Simulation summary

formula & space group & method & theoretical energy gap [eV] \\
\hline
Tl₂GaAlTe₄ & #121 & DFT-r2SCAN & 0.93 \\
KLi2NbO4 & P63cm & r²SCANh & 5.87 \\
BeSiO₃ & #64 & DFT-r2SCAN & 6.40 \\
Mn₃Fe₂B₂ & #15 & DFT-r2SCAN & 0.00 \\